Q: What does r2SCAN+rVV10 give for a surface Si atom (bonded to 4 Ni and Si, and to Al of the adsorbate; 0.1 Å above the adsorbate-free surface's top heavy atom) beside reacted AlMe2Cl (split into CH3AlCl (on Ni and Si) and CH3 (on Si)) on clean NiSi(010) (Pnma setting, b the shortest axis) (θ = 0.89 nm⁻²) (remark: the thin slab distorts; the surface is metastable, as it has a lower form; other products may be lower)?
A: The shortest bond length Si-Ni is 2.27 Å, the longest bond length Si-Ni is 2.52 Å, the bond length Si-Si is 2.52 Å and the bond length Si-Al (to the adsorbate) is 2.47 Å.